Within PET-OMat-S (machine-learned potential), AuGaSeTe [R3m, rhombohedral] (remark: doubtful: it includes the strain energy of another functional's geometry) is found to have an E_form of -0.1 eV per atom.
Sn5S7Se3 [P3m1] (P3m1 order with 30% unlike pairs) was studied in r²SCAN+D3(BJ), where its E_form equals -0.5 eV per atom.
Within GGA-PBE, Cd5MgTe6 [C2/m, monoclinic] is found to have an E_form of -0.4 eV per atom.
Bi2Ca2Zn [Ibam, orthorhombic] was studied in PBE+D3(BJ), where its E_form equals -0.6 eV per atom.
CrFeLa2O6 [Fm-3m, cubic] was studied in GGA-PBE (remark: not the ground state), where its E_form equals -2.5 eV per atom.
Within GGA-PBE, BaBeS2 [P3m1, trigonal] is found to have an E_form of -1.0 eV per atom.
HfO6Sr2Zr [P4/mcc, tetragonal] was studied in GGA-PBE, where its E_form equals -3.3 eV per atom.
Within GGA-PBEsol, CuAlSi2O6 [C2/c] is found to have an E_form of -2.5 eV per atom.
O7Sb2Sn2 [P2_1/c, monoclinic] was studied in GGA-PBE, where its E_form equals -1.0 eV per atom.
Within GGA-PBEsol, ZrTiSi2 [P2/m] is found to have an E_form of -0.6 eV per atom.
Within GGA-PBE, GaN4Sc2Y [R-3m, rhombohedral] (R-3m ordering, 20% unlike pairs) is found to have an E_form of -1.3 eV per atom.
Within DFT-LDA, AgAu2Cu2In [I4mm, tetragonal] (remark: doubtful: it includes the strain energy of another functional's geometry) is found to have an E_form of 0.0 eV per atom.
ReTaV [Imma, orthorhombic] was studied in PET-OMAD-S (machine-learned potential), where its E_form equals -0.3 eV per atom.
C8PbSi7 [P3m1, trigonal] was studied in SevenNet-0 (machine-learned potential), where its E_form equals 0.1 eV per atom.
Within GGA-PBE, GeSi3TaTi [C2, monoclinic] is found to have an E_form of -0.4 eV per atom.
Within GGA-PBE, Al2MgMn2Nd5 [Cmcm, orthorhombic] is found to have an E_form of 0.0 eV per atom.
Within GGA-PBEsol, BaO3Re [P6_3mc, hexagonal] is found to have an E_form of -2.0 eV per atom.
Si3CO8 [C2] was studied in GGA-PBE (remark: doubtful: it includes the strain energy of another functional's geometry), where its E_form equals -2.3 eV per atom.
antiperovskite CCo3Zn was studied in WC, where its E_form equals -0.1 eV per atom.
Within GGA-PBE, Cd2SeTe [R3m] is found to have an E_form of -0.5 eV per atom.
18R-ZnS [R3m] (started as R3m (form 1)) was studied in TPSS (remark: doubtful: it includes the strain energy of another functional's geometry), where its E_form equals -0.8 eV per atom. In the lab, ZnS (phase not stated) shows a formation enthalpy of -205.6 kJ/mol, or -1.065 eV/atom (298 K).
Within r2SCAN meta-GGA, O6Sn2TiZr [R3m, rhombohedral] is found to have an E_form of -2.5 eV per atom.
AlCu2O4Sc [P2/m, monoclinic] was studied in GGA-PBE, where its E_form equals -2.2 eV per atom.
Within GGA-PBE, AlTaO4 [P-4m2] is found to have an E_form of -2.7 eV per atom.
PtS4Ta [P2/m, monoclinic] was studied in GGA-PBE (remark: doubtful: it includes the strain energy of another functional's geometry), where its E_form equals -0.6 eV per atom.
ordered Nb0.8Ta0.2N [R-3m, rhombohedral] was studied in DFT-LDA, where its E_form equals -1.4 eV per atom.
ordered Hf0.5Zr0.5O2 [Cmmm, orthorhombic] was studied in DFT-LDA (remark: doubtful: it includes the strain energy of another functional's geometry), where its E_form equals -3.8 eV per atom.
Au2Sr [P6/mmm, hexagonal] was studied in PW91, where its E_form equals -0.8 eV per atom.
Within rev-vdW-DF2, AsMnSe3 [C2/m] is found to have an E_form of -0.2 eV per atom.
Within GGA-PBE, Cl3Mn2N3Sc2 [P-6m2, hexagonal] is found to have an E_form of -0.8 eV per atom.
Within r2SCAN meta-GGA, GeMgO2 [P2_1/m, monoclinic] is found to have an E_form of -1.9 eV per atom.
AsClGa2 [P-6m2, hexagonal] was studied in rev-vdW-DF2, where its E_form equals -0.3 eV per atom.